Computed values

r2SCAN meta-GGA gives monoclinic Li$_{6}$Nb$_{4}$Mn$_{5}$H$_{30}$ (space group C2/m, No. 12) (remark: the magnetic order is undecided) a net spin moment of 0.0 μ_B/atom. r2SCAN meta-GGA gives CsBaSi2NH6F22 (space group P1) a K$_{0}$ of 16 GPa.